Relaxed structures from a DFT study of these cases:
- tetraisopropoxohafnium adsorbed on a full inhibitor layer of acetic acid (bound by AcOH → C2H3O2* + ½ H2; 6.7 per nm²) on bare Cu(111)
- the reaction [C2H3O2]* + Hf(OiPr)4 → OiPr* + [C2H3O2]Hf(OiPr)3* (Hf(OiPr)4 = tetraisopropoxohafnium) at a full inhibitor layer of acetic acid (bound by AcOH → C2H3O2* + ½ H2; 6.7 per nm²) on bare Cu(111)
- the reaction Hf(OiPr)4 → Hf(OiPr)3* + OiPr* (Hf(OiPr)4 = tetraisopropoxohafnium) at a full inhibitor layer of acetic acid (bound by AcOH → C2H3O2* + ½ H2; 6.7 per nm²) on bare Cu(111)
- the reaction Hf(OiPr)4 → C12H27HfO4* + H* (by C-H scission; Hf(OiPr)4 = tetraisopropoxohafnium) at a full inhibitor layer of acetic acid (bound by AcOH → C2H3O2* + ½ H2; 6.7 per nm²) on bare Cu(111)
- tetraisopropoxohafnium adsorbed on a full inhibitor layer of acetic acid (bound by AcOH → C2H3O2* + ½ H2; 6.7 per nm²), less one molecule per cell, on bare Cu(111)
- the reaction [C2H3O2]* + Hf(OiPr)4 → OiPr* + [C2H3O2]Hf(OiPr)3* (Hf(OiPr)4 = tetraisopropoxohafnium) at a full inhibitor layer of acetic acid (bound by AcOH → C2H3O2* + ½ H2; 6.7 per nm²), less one molecule per cell, on bare Cu(111)
- the reaction Hf(OiPr)4 → C12H27HfO4* + H* (by C-H scission; Hf(OiPr)4 = tetraisopropoxohafnium) at a full inhibitor layer of acetic acid (bound by AcOH → C2H3O2* + ½ H2; 6.7 per nm²), less one molecule per cell, on bare Cu(111)
- the reaction Hf(OiPr)4 → Hf(OiPr)3* + OiPr* (Hf(OiPr)4 = tetraisopropoxohafnium) at a full inhibitor layer of acetic acid (bound by AcOH → C2H3O2* + ½ H2; 6.7 per nm²), less one molecule per cell, on bare Cu(111)

They can include metastable forms and reference structures, such as a clean host or a free molecule. Learned potentials proposed many of the starting structures, and made any amorphous part.

A slab (C32Cu108H58HfO24), relaxed in r2SCAN+rVV10 with the first 54 atoms held:
223
Lattice="13.0813 0 0 -6.5407 11.3288 0 0 0 32.5" pbc="T T F"
Cu 2.907 0 6
Cu 7.267 0 6
Cu 11.628 0 6
Cu 0.727 1.259 6
Cu 5.087 1.259 6
Cu 9.448 1.259 6
Cu -1.454 2.518 6
Cu 2.907 2.518 6
Cu 7.267 2.518 6
Cu 0.727 3.776 6
Cu 5.087 3.776 6
Cu 9.448 3.776 6
Cu -1.454 5.035 6
Cu 2.907 5.035 6
Cu 7.267 5.035 6
Cu -3.634 6.294 6
Cu 0.727 6.294 6
Cu 5.087 6.294 6
Cu -1.454 7.553 6
Cu 2.907 7.553 6
Cu 7.267 7.553 6
Cu -3.634 8.811 6
Cu 0.727 8.811 6
Cu 5.087 8.811 6
Cu -5.814 10.07 6
Cu -1.453 10.07 6
Cu 2.907 10.07 6
Cu 1.454 0 8.056
Cu 5.814 0 8.056
Cu 10.174 0 8.056
Cu -0.727 1.259 8.056
Cu 3.634 1.259 8.056
Cu 7.994 1.259 8.056
Cu 1.454 2.518 8.056
Cu 5.814 2.518 8.056
Cu 10.174 2.518 8.056
Cu -0.727 3.776 8.056
Cu 3.634 3.776 8.056
Cu 7.994 3.776 8.056
Cu -2.907 5.035 8.056
Cu 1.454 5.035 8.056
Cu 5.814 5.035 8.056
Cu -0.727 6.294 8.056
Cu 3.634 6.294 8.056
Cu 7.994 6.294 8.056
Cu -2.907 7.553 8.056
Cu 1.454 7.553 8.056
Cu 5.814 7.553 8.056
Cu -5.087 8.811 8.056
Cu -0.727 8.811 8.056
Cu 3.634 8.811 8.056
Cu -2.907 10.07 8.056
Cu 1.454 10.07 8.056
Cu 5.814 10.07 8.056
Cu 6.537 1.235 10.118
Cu 10.925 1.243 10.082
Cu 2.173 1.252 10.148
Cu 8.705 2.508 10.073
Cu 6.501 3.743 10.09
Cu 10.902 3.747 10.132
Cu -0.011 4.995 10.145
Cu 4.338 5.013 10.144
Cu 8.724 5.012 10.082
Cu -2.194 6.27 10.104
Cu 2.146 6.251 10.125
Cu 6.526 6.294 10.058
Cu -0.013 7.528 10.141
Cu 4.345 7.528 10.095
Cu 8.721 7.54 10.08
Cu -2.165 8.821 10.09
Cu 2.166 8.778 10.077
Cu 6.527 8.802 10.083
Cu -4.37 10.06 10.112
Cu -0.009 10.052 10.111
Cu 4.356 10.066 10.101
Cu -2.197 11.325 10.13
Cu 2.163 11.304 10.056
Cu 0.006 2.487 10.172
Cu 4.34 2.515 10.154
Cu 2.169 3.767 10.156
Cu 6.541 11.31 10.157
Cu 9.438 1.245 12.004
Cu 7.246 5.017 12.006
Cu 5.122 1.271 12.129
Cu 7.28 2.507 12.141
Cu 9.399 3.74 12.138
Cu -1.524 5.012 12.142
Cu 9.354 6.223 12.126
Cu 5.128 6.297 12.108
Cu -1.499 7.539 12.117
Cu 2.883 7.524 12.065
Cu 7.273 7.545 12.077
Cu -3.605 8.796 12.068
Cu 5.051 8.801 12.087
Cu 2.927 10.068 12.06
Cu 7.298 0.036 12.152
Cu 0.715 1.182 12.228
Cu 2.916 2.5 12.184
Cu 11.577 2.496 12.174
Cu 0.709 3.732 12.205
Cu 5.119 3.778 12.226
Cu 2.912 5.041 12.208
Cu 0.657 6.269 12.192
Cu 0.689 8.744 12.152
Cu 7.262 9.989 12.157
Cu -1.413 10.087 12.163
Cu -3.636 11.285 12.162
Cu 5.045 11.317 12.173
O 1.538 10.002 13.441
O -2.643 8.101 13.795
O 5.884 6.236 13.959
O 2.814 7.551 13.983
O 5.07 8.842 14.038
O 7.292 9.063 14.02
O 11.293 0.139 14.133
O 5.308 1.253 14.054
O 11.41 2.374 14.129
O 2.865 2.644 14.125
O 8.302 3.146 14.053
O -1.57 5.23 14.081
O 8.927 6.494 14.134
O -1.233 10.343 14.117
O -3.797 11.062 14.115
O 0.783 0.8 14.199
O 0.872 3.675 14.162
O 5.546 4.031 14.173
O 3.095 5.354 14.181
O 0.312 6.432 14.156
C -3.418 7.419 14.545
C 5.789 5.164 14.635
C 6.171 8.927 14.611
C 5.232 0.146 14.652
C 1.769 0.231 14.731
H 9.123 0.752 14.665
C 11.397 1.255 14.705
C 1.915 3.228 14.707
C -0.651 5.827 14.696
C 2.964 6.508 14.659
C 1.915 10.061 14.838
H 2.941 9.687 14.898
H 7.433 0.606 15.053
C 8.409 0.175 15.247
H 0.945 8.194 15.245
C 8.362 3.258 15.283
H 10.408 3.782 15.427
H 9.282 5.066 15.724
C 1.021 9.18 15.692
H 0.015 9.577 15.779
C 9.469 4.01 15.929
C -3.441 7.839 15.984
H -4.028 8.757 16.007
O 7.448 2.751 16.064
C 6.001 5.33 16.122
C 6.18 8.885 16.115
C 1.818 0.177 16.239
C 5.096 0.227 16.155
C 11.456 1.274 16.213
C 2.027 3.39 16.201
C -0.714 5.807 16.204
C 2.967 6.666 16.159
H 8.64 0.29 16.309
H 7.072 5.323 16.337
H -2.434 8.079 16.321
H 4.63 1.174 16.423
H 5.617 6.293 16.443
H 3.404 7.625 16.43
H -0.863 1.983 16.535
H 3.018 3.091 16.54
H 1.852 4.431 16.455
H -0.204 4.903 16.539
H -1.743 5.754 16.55
H 1.932 6.671 16.5
H 6.895 8.141 16.465
H 5.186 8.665 16.496
H 6.499 9.854 16.493
H -2.022 10.717 16.54
H 6.093 0.171 16.602
H 11.652 0.278 16.606
H 2.574 0.883 16.571
H 10.497 1.616 16.606
H 3.489 5.847 16.644
H -0.218 6.679 16.63
H -3.911 7.094 16.626
H -4.414 10.521 16.583
H 0.864 0.452 16.68
H 1.262 2.792 16.701
H 5.493 4.532 16.666
H 1.463 9.088 16.689
H 9.514 3.835 17.002
Hf 6.889 2.569 17.985
H 2.88 10.483 18.138
O 5.023 2.837 18.375
H 0.439 10.245 18.48
O 7.478 0.879 18.633
H 3.432 4.091 18.557
H 2.656 1.742 18.736
H 9.643 5.765 18.781
O 7.827 3.878 19.004
C 2.466 10.439 19.147
C 1.018 10.895 19.15
C 3.992 3.377 19.178
H 10.495 4.258 19.156
H 2.542 9.41 19.504
C 3.058 2.261 19.607
C 9.847 5.036 19.567
H 3.066 11.08 19.798
H 5.263 4.907 20.022
C 8.554 4.428 20.082
H 3.601 1.536 20.22
H 2.224 2.656 20.192
C 4.587 4.121 20.362
H -2.699 5.539 20.375
H 7.934 5.225 20.517
C 0.401 10.86 20.537
H -0.63 11.216 20.505
H 9.398 2.549 20.705
H 0.403 9.844 20.935
H 5.153 3.429 20.993
H 3.801 4.576 20.968
C 8.801 3.358 21.132
H 7.512 0.171 21.216
H 7.856 2.94 21.483
H 9.337 3.771 21.989

A slab (C32Cu108H58HfO24), relaxed in r2SCAN+rVV10 with the first 54 atoms held:
223
Lattice="13.0813 0 0 -6.5407 11.3288 0 0 0 32.5" pbc="T T F"
Cu 2.907 0 6
Cu 7.267 0 6
Cu 11.628 0 6
Cu 0.727 1.259 6
Cu 5.087 1.259 6
Cu 9.448 1.259 6
Cu -1.454 2.518 6
Cu 2.907 2.518 6
Cu 7.267 2.518 6
Cu 0.727 3.776 6
Cu 5.087 3.776 6
Cu 9.448 3.776 6
Cu -1.454 5.035 6
Cu 2.907 5.035 6
Cu 7.267 5.035 6
Cu -3.634 6.294 6
Cu 0.727 6.294 6
Cu 5.087 6.294 6
Cu -1.454 7.553 6
Cu 2.907 7.553 6
Cu 7.267 7.553 6
Cu -3.634 8.811 6
Cu 0.727 8.811 6
Cu 5.087 8.811 6
Cu -5.814 10.07 6
Cu -1.453 10.07 6
Cu 2.907 10.07 6
Cu 1.454 0 8.056
Cu 5.814 0 8.056
Cu 10.174 0 8.056
Cu -0.727 1.259 8.056
Cu 3.634 1.259 8.056
Cu 7.994 1.259 8.056
Cu 1.454 2.518 8.056
Cu 5.814 2.518 8.056
Cu 10.174 2.518 8.056
Cu -0.727 3.776 8.056
Cu 3.634 3.776 8.056
Cu 7.994 3.776 8.056
Cu -2.907 5.035 8.056
Cu 1.454 5.035 8.056
Cu 5.814 5.035 8.056
Cu -0.727 6.294 8.056
Cu 3.634 6.294 8.056
Cu 7.994 6.294 8.056
Cu -2.907 7.553 8.056
Cu 1.454 7.553 8.056
Cu 5.814 7.553 8.056
Cu -5.087 8.811 8.056
Cu -0.727 8.811 8.056
Cu 3.634 8.811 8.056
Cu -2.907 10.07 8.056
Cu 1.454 10.07 8.056
Cu 5.814 10.07 8.056
Cu 6.518 6.263 10.048
Cu 6.54 1.239 10.132
Cu 10.932 1.246 10.089
Cu 4.337 2.495 10.124
Cu 8.712 2.5 10.063
Cu 6.521 3.735 10.069
Cu -2.149 3.752 10.133
Cu 4.321 5.013 10.088
Cu 8.704 5.022 10.09
Cu -2.193 6.264 10.122
Cu 2.142 6.268 10.132
Cu 4.333 7.536 10.055
Cu 8.725 7.54 10.08
Cu -2.167 8.82 10.098
Cu 2.157 8.79 10.087
Cu 6.545 8.814 10.06
Cu -4.366 10.061 10.131
Cu -0.008 10.059 10.118
Cu 4.358 10.065 10.1
Cu -2.199 11.32 10.133
Cu 2.167 11.311 10.066
Cu 2.172 1.253 10.152
Cu 0.008 2.49 10.191
Cu 2.163 3.771 10.157
Cu -0.009 5.007 10.158
Cu -0.018 7.543 10.151
Cu -6.531 11.314 10.16
Cu 9.462 1.256 12.023
Cu 5.048 6.274 12.036
Cu 7.253 7.496 12.007
Cu 5.075 8.783 12.042
Cu 5.125 1.284 12.14
Cu 7.337 2.507 12.14
Cu 9.439 3.746 12.059
Cu 5.072 3.78 12.084
Cu 7.23 4.993 12.063
Cu 9.345 6.213 12.141
Cu -1.5 7.543 12.134
Cu 2.895 7.568 12.08
Cu -3.62 8.788 12.088
Cu 2.954 10.076 12.079
Cu 7.308 0.033 12.162
Cu 0.729 1.2 12.235
Cu 2.924 2.52 12.179
Cu 11.586 2.48 12.229
Cu 0.714 3.756 12.219
Cu -1.512 5.016 12.198
Cu 2.904 5.066 12.208
Cu 0.675 6.3 12.187
Cu 0.702 8.772 12.186
Cu 7.269 9.973 12.19
Cu -1.415 10.095 12.162
Cu -3.634 11.296 12.177
Cu 5.076 11.278 12.158
O 1.574 10.055 13.475
O 5.897 7.642 13.667
O 6.098 4.66 13.772
O -2.646 8.098 13.805
O 3.104 7.67 14.011
O 5.207 1.244 14.08
O 2.934 2.734 14.119
O 7.388 2.88 14.119
O -1.484 5.301 14.146
O 3.287 5.448 14.144
O 0.412 6.497 14.137
O 8.886 6.527 14.13
O -1.231 10.34 14.105
O -3.807 11.09 14.126
O 4.81 11.254 14.108
O 0.815 0.893 14.198
O 11.374 2.17 14.167
O 0.925 3.731 14.173
O 7.211 9.356 14.175
C 6.578 3.738 14.526
C 6.489 8.399 14.518
H 9.035 0.919 14.631
C -3.413 7.408 14.561
C 5.17 0.127 14.667
C 1.738 0.228 14.736
C 11.409 1.035 14.717
C 1.957 3.258 14.716
C -0.54 5.906 14.721
C 3.214 6.594 14.658
H 2.987 9.869 14.944
C 1.943 10.185 14.877
H 7.377 0.698 15.097
C 8.377 0.311 15.256
H 1.185 8.251 15.381
H 9.19 3.058 15.451
H 9.302 4.835 15.534
C 1.106 9.27 15.748
H 0.057 9.548 15.734
H 5.004 3.629 15.898
C 6.093 3.718 15.941
H 10.649 3.802 16.034
C 9.563 3.903 16.027
C -3.378 7.757 16.017
C 6.251 8.111 15.966
H 6.113 7.043 16.122
H -3.932 8.692 16.117
C 4.994 0.168 16.164
C 11.483 1.009 16.219
C 2.042 3.337 16.217
C -0.535 5.922 16.227
C 3.233 6.69 16.16
H 5.328 8.624 16.247
C -4.925 11.289 16.215
H 8.652 0.47 16.302
H -2.353 7.963 16.322
H 4.28 0.952 16.412
H 6.343 4.656 16.44
H -5.853 10.747 16.378
H -0.722 1.577 16.531
H 6.516 2.878 16.489
H 2.288 4.361 16.491
H 2.245 6.406 16.528
H 3.424 7.708 16.485
H -1.886 10.534 16.54
H 5.944 0.413 16.642
H 10.606 1.492 16.648
H 2.825 2.687 16.602
H 0.099 5.099 16.561
H -1.532 5.768 16.629
H 3.967 6.004 16.579
H -0.114 6.855 16.602
H -3.835 6.987 16.638
H 7.057 8.489 16.588
H -4.086 10.707 16.582
H 5.008 11.317 16.59
H 1.081 3.086 16.669
H 1.552 0.891 16.774
H 1.479 9.316 16.777
C 9.036 3.837 17.401
O 9.004 2.716 18.033
O 8.602 4.858 18.021
H 4.245 4.355 18.113
H 8.308 0.177 18.609
H 4.835 1.984 18.788
C 4.053 4.607 19.157
H -2.538 6.357 19.234
H 4.299 5.659 19.31
H 2.99 4.46 19.358
H 10.533 0.837 19.611
H 1.714 10.042 19.612
C 1.458 11.104 19.577
H 8.144 6.991 19.733
H 0.375 11.2 19.662
C 4.624 2.248 19.829
Hf 8.143 3.608 19.822
O 6.265 3.997 19.791
H 3.58 2.01 20.043
C 4.906 3.725 20.05
C -2.295 6.448 20.295
H 5.26 1.639 20.474
H -1.498 5.742 20.533
H -1.93 7.46 20.484
C 10.212 0.44 20.578
C 8.699 0.538 20.693
O 8.309 1.891 20.672
H 4.004 10.731 20.656
C 8.401 7.087 20.792
O 9.165 4.806 20.935
H -4.408 8.126 20.989
H 4.706 3.975 21.102
C -3.53 6.151 21.132
H 10.691 1.019 21.369
H 7.518 6.843 21.385
H 8.386 0.122 21.661
H -3.278 6.266 22.195

A slab (C20Cu108H30O20), relaxed in r2SCAN+rVV10 with the first 54 atoms held:
178
Lattice="13.0813 0 0 -6.5407 11.3288 0 0 0 25" pbc="T T F"
Cu 2.907 0 6
Cu 7.267 0 6
Cu 11.628 0 6
Cu 0.727 1.259 6
Cu 5.087 1.259 6
Cu 9.448 1.259 6
Cu -1.454 2.518 6
Cu 2.907 2.518 6
Cu 7.267 2.518 6
Cu 0.727 3.776 6
Cu 5.087 3.776 6
Cu 9.448 3.776 6
Cu -1.454 5.035 6
Cu 2.907 5.035 6
Cu 7.267 5.035 6
Cu -3.634 6.294 6
Cu 0.727 6.294 6
Cu 5.087 6.294 6
Cu -1.454 7.553 6
Cu 2.907 7.553 6
Cu 7.267 7.553 6
Cu -3.634 8.811 6
Cu 0.727 8.811 6
Cu 5.087 8.811 6
Cu -5.814 10.07 6
Cu -1.453 10.07 6
Cu 2.907 10.07 6
Cu 1.454 0 8.056
Cu 5.814 0 8.056
Cu 10.174 0 8.056
Cu -0.727 1.259 8.056
Cu 3.634 1.259 8.056
Cu 7.994 1.259 8.056
Cu 1.454 2.518 8.056
Cu 5.814 2.518 8.056
Cu 10.174 2.518 8.056
Cu -0.727 3.776 8.056
Cu 3.634 3.776 8.056
Cu 7.994 3.776 8.056
Cu -2.907 5.035 8.056
Cu 1.454 5.035 8.056
Cu 5.814 5.035 8.056
Cu -0.727 6.294 8.056
Cu 3.634 6.294 8.056
Cu 7.994 6.294 8.056
Cu -2.907 7.553 8.056
Cu 1.454 7.553 8.056
Cu 5.814 7.553 8.056
Cu -5.087 8.811 8.056
Cu -0.727 8.811 8.056
Cu 3.634 8.811 8.056
Cu -2.907 10.07 8.056
Cu 1.454 10.07 8.056
Cu 5.814 10.07 8.056
Cu 10.925 1.249 10.092
Cu 6.523 1.253 10.127
Cu 4.342 2.501 10.135
Cu 8.712 2.501 10.079
Cu -2.154 3.748 10.135
Cu 6.529 3.735 10.088
Cu 4.328 5.018 10.115
Cu 8.708 5.027 10.11
Cu -2.196 6.262 10.122
Cu 2.149 6.269 10.141
Cu 6.518 6.255 10.068
Cu -0.03 7.516 10.104
Cu 4.344 7.529 10.069
Cu 8.723 7.54 10.082
Cu -2.172 8.814 10.083
Cu 2.173 8.788 10.057
Cu 6.546 8.813 10.074
Cu -4.379 10.065 10.13
Cu -0.01 10.06 10.059
Cu 4.374 10.059 10.085
Cu -2.205 11.327 10.121
Cu 2.158 11.319 10.076
Cu 2.167 1.261 10.152
Cu 0.005 2.491 10.203
Cu 2.168 3.781 10.162
Cu -0.006 5.003 10.157
Cu 6.543 11.314 10.175
Cu 7.274 7.497 12.019
Cu 0.732 8.789 12.04
Cu 9.441 1.22 12.055
Cu 9.437 3.737 12.08
Cu 5.086 3.776 12.114
Cu 7.256 4.975 12.099
Cu 5.055 6.279 12.09
Cu -1.484 7.553 12.124
Cu 2.884 7.617 12.085
Cu -3.605 8.807 12.076
Cu 5.066 8.8 12.061
Cu -1.401 10.073 12.095
Cu 2.894 10.07 12.05
Cu 0.774 11.278 12.125
Cu 0.73 1.193 12.249
Cu 5.097 1.277 12.17
Cu 2.923 2.541 12.173
Cu 7.339 2.458 12.169
Cu 11.579 2.471 12.234
Cu 0.721 3.763 12.222
Cu -1.506 5.012 12.182
Cu 2.907 5.109 12.246
Cu 9.37 6.233 12.162
Cu 0.676 6.318 12.184
Cu 7.262 9.978 12.231
Cu -3.616 11.293 12.162
Cu 5.045 11.272 12.154
O 5.872 7.643 13.625
O 6.161 4.543 13.759
O -2.468 8.257 13.803
O -0.23 10.493 13.797
O 2.963 7.867 14.012
O 5.222 1.081 14.14
O 2.994 2.813 14.096
O -1.477 5.282 14.104
O 0.352 6.578 14.108
O 9.027 6.71 14.086
O -3.722 11.063 14.094
O 4.649 11.264 14.068
O 0.883 0.856 14.187
O 11.317 2.175 14.157
O 7.394 2.728 14.162
O 0.964 3.761 14.16
O 3.249 5.65 14.159
O 7.159 9.35 14.206
C -3.283 7.588 14.547
C 6.498 8.34 14.523
C 5.807 0.072 14.572
C 6.594 3.609 14.551
C 1.851 0.245 14.722
C 11.275 1.036 14.697
C 2.006 3.313 14.707
C -0.578 5.944 14.69
C 3.085 6.795 14.67
H 9.587 4.698 15.593
H 4.971 3.362 15.809
C 6.029 3.614 15.925
C 6.423 7.856 15.924
H 9.139 3.027 15.984
H 7.078 6.983 16.047
C -3.318 7.945 15.992
C -0.541 11.207 16.04
H 5.413 7.527 16.148
H -3.947 8.834 16.07
C 1.829 0.082 16.215
C 11.293 0.958 16.196
C 2.092 3.39 16.204
C -0.615 5.987 16.19
C 3.006 6.903 16.166
H 7.034 0.138 16.281
H -2.324 8.23 16.329
H -0.686 10.159 16.299
C 9.487 3.972 16.4
H 6.106 4.612 16.356
H -5.225 10.472 16.429
H 11.714 0.007 16.515
H 2.384 4.405 16.471
H 1.99 6.637 16.458
H 3.194 7.925 16.488
H 2.839 0.025 16.616
H 5.337 0.524 16.61
H 10.268 1.027 16.569
H 11.847 1.796 16.61
H 2.842 2.705 16.59
H 6.528 2.903 16.576
H 1.12 3.185 16.65
H 0.01 5.171 16.558
H -1.623 5.828 16.56
H 3.693 6.209 16.648
H -0.21 6.928 16.559
H -3.753 7.142 16.594
H 6.737 8.617 16.633
H 1.266 0.879 16.69
H 10.472 3.785 16.835
C 8.54 4.449 17.485
O 8.145 5.649 17.467
O 8.176 3.618 18.345

A slab (C30Cu108H55HfO22), relaxed in r2SCAN+rVV10 with the first 54 atoms held:
216
Lattice="13.0813 0 0 -6.5407 11.3288 0 0 0 30" pbc="T T F"
Cu 2.907 0 6
Cu 7.267 0 6
Cu 11.628 0 6
Cu 0.727 1.259 6
Cu 5.087 1.259 6
Cu 9.448 1.259 6
Cu -1.454 2.518 6
Cu 2.907 2.518 6
Cu 7.267 2.518 6
Cu 0.727 3.776 6
Cu 5.087 3.776 6
Cu 9.448 3.776 6
Cu -1.454 5.035 6
Cu 2.907 5.035 6
Cu 7.267 5.035 6
Cu -3.634 6.294 6
Cu 0.727 6.294 6
Cu 5.087 6.294 6
Cu -1.454 7.553 6
Cu 2.907 7.553 6
Cu 7.267 7.553 6
Cu -3.634 8.811 6
Cu 0.727 8.811 6
Cu 5.087 8.811 6
Cu -5.814 10.07 6
Cu -1.453 10.07 6
Cu 2.907 10.07 6
Cu 1.454 0 8.056
Cu 5.814 0 8.056
Cu 10.174 0 8.056
Cu -0.727 1.259 8.056
Cu 3.634 1.259 8.056
Cu 7.994 1.259 8.056
Cu 1.454 2.518 8.056
Cu 5.814 2.518 8.056
Cu 10.174 2.518 8.056
Cu -0.727 3.776 8.056
Cu 3.634 3.776 8.056
Cu 7.994 3.776 8.056
Cu -2.907 5.035 8.056
Cu 1.454 5.035 8.056
Cu 5.814 5.035 8.056
Cu -0.727 6.294 8.056
Cu 3.634 6.294 8.056
Cu 7.994 6.294 8.056
Cu -2.907 7.553 8.056
Cu 1.454 7.553 8.056
Cu 5.814 7.553 8.056
Cu -5.087 8.811 8.056
Cu -0.727 8.811 8.056
Cu 3.634 8.811 8.056
Cu -2.907 10.07 8.056
Cu 1.454 10.07 8.056
Cu 5.814 10.07 8.056
Cu 6.505 1.236 10.061
Cu 10.897 1.216 10.132
Cu 0.009 2.496 10.134
Cu 4.336 2.492 10.149
Cu 8.741 2.495 10.086
Cu 2.154 3.74 10.093
Cu 6.529 3.752 10.055
Cu 10.885 3.772 10.128
Cu -0.025 5.012 10.13
Cu 4.361 5.013 10.085
Cu 8.707 5.002 10.118
Cu -2.199 6.276 10.113
Cu 2.148 6.288 10.109
Cu 6.529 6.274 10.105
Cu -0.003 7.546 10.075
Cu 4.343 7.509 10.107
Cu -4.357 7.551 10.092
Cu -2.194 8.812 10.132
Cu 2.19 8.783 10.075
Cu 6.56 8.793 10.096
Cu -0.026 10.052 10.075
Cu 4.353 10.06 10.089
Cu -2.211 11.316 10.146
Cu 2.18 11.317 10.09
Cu 2.167 1.249 10.161
Cu -4.377 10.059 10.172
Cu 6.54 11.311 10.16
Cu 7.257 0.016 12.039
Cu 7.267 2.466 12.006
Cu 2.904 5.035 12.023
Cu 5.08 8.762 12.025
Cu 11.61 2.488 12.089
Cu 5.093 3.764 12.108
Cu 7.243 4.949 12.094
Cu 0.723 6.296 12.134
Cu 9.415 6.262 12.103
Cu -1.427 7.545 12.08
Cu 7.255 7.502 12.108
Cu 0.744 8.83 12.051
Cu 2.918 10.032 12.086
Cu 2.885 0.002 12.189
Cu 9.434 1.228 12.17
Cu 0.683 1.252 12.217
Cu 5.113 1.258 12.179
Cu 2.91 2.549 12.204
Cu 9.426 3.722 12.199
Cu 0.691 3.778 12.174
Cu -1.522 4.997 12.193
Cu 5.063 6.292 12.185
Cu 2.92 7.505 12.192
Cu -3.585 8.788 12.187
Cu 7.24 9.995 12.211
Cu -1.421 10.063 12.171
Cu 5.054 11.287 12.207
O 1.744 9.652 13.737
O 6.213 4.182 13.81
O 8.22 6.706 13.823
O -0.235 7.098 13.819
O 2.757 0.089 14.134
O 5.515 1.116 14.108
O 9.051 1.306 14.103
O 3.045 3.209 14.107
O 1.056 4.253 14.065
O 6.793 9.554 14.135
O -1.143 10.199 14.114
O 4.847 10.674 14.105
O 0.789 1.166 14.185
O 9.163 3.551 14.157
O -1.662 5.411 14.166
O 5.18 6.128 14.202
O 2.755 7.718 14.219
O -3.52 8.461 14.175
C 2.141 3.926 14.627
C 5.756 5.09 14.594
C -0.958 6.357 14.58
C -4.267 7.552 14.589
C 2.138 8.747 14.562
C 1.769 0.59 14.733
C 8.982 2.424 14.691
C 5.717 9.954 14.668
C -1.1 11.321 14.685
H 2.72 5.533 15.84
H -1.342 3.722 15.852
C 2.385 4.5 15.991
C -0.959 6.723 16.032
H 4.946 8.5 15.983
C 1.798 9.001 15.997
C 8.603 2.389 16.148
C 5.956 4.848 16.058
C 8.585 7.383 16.06
H -1.315 7.754 16.108
H 0.72 9.153 16.058
C 5.424 9.483 16.069
C 5.438 0.006 16.192
C 1.777 0.508 16.238
H 11.495 2.008 16.207
H 7.513 2.316 16.195
H 7.513 7.307 16.24
H 0.027 2.699 16.285
H 5.554 3.865 16.31
H 7.028 4.824 16.255
H 2.276 9.933 16.307
H 9.045 6.445 16.381
H 0.067 6.695 16.407
H 6.471 0.067 16.545
C -1.023 2.9 16.495
H 3.161 3.952 16.521
H 0.761 0.459 16.624
H 4.902 0.883 16.552
H 2.245 1.415 16.632
H 9.025 1.509 16.631
H 1.463 4.526 16.569
H -1.582 6.051 16.617
H -4.073 8.215 16.617
H 2.101 8.177 16.638
H 6.343 9.37 16.64
H 4.738 10.164 16.57
H -1.553 10.423 16.581
H -4.179 10.976 16.561
H 8.922 3.297 16.655
H 5.478 5.621 16.655
H 3.667 6.744 17.548
C -1.219 3.216 17.967
H 10.812 3.496 18.14
H -2.345 8.113 18.189
O -0.419 4.323 18.341
H 0.008 9.048 18.504
H 11.588 1.165 18.606
O 1.984 6.355 18.619
C 3.356 6.676 18.601
H 0.171 1.764 18.733
H 3.973 4.614 18.798
H 2.983 8.799 18.78
C -0.881 2.033 18.86
H 5.227 5.785 19.242
C -2.571 8.34 19.233
H 4.635 8.316 19.2
C 4.155 5.576 19.281
C 3.583 8.027 19.262
H -3.035 9.328 19.281
Hf 0.453 5.583 19.511
C -0.262 9.294 19.535
H -3.285 7.6 19.598
H -0.656 10.312 19.555
H -1.048 2.281 19.911
O -0.755 6.998 20.015
C -1.29 8.298 20.049
H 0.644 9.258 20.143
H 3.855 5.497 20.33
H 3.3 7.978 20.318
O 1.096 4.693 21.076
H -1.526 8.534 21.096
H 0.592 2.244 21.912
H 2.625 3.662 21.921
C 1.657 4.094 22.217
C 0.753 2.975 22.706
H 2.544 5.941 22.897
H -0.215 3.382 23.005
C 1.897 5.15 23.282
H 1.197 2.465 23.563
H 0.947 5.599 23.583
H 2.371 4.713 24.163
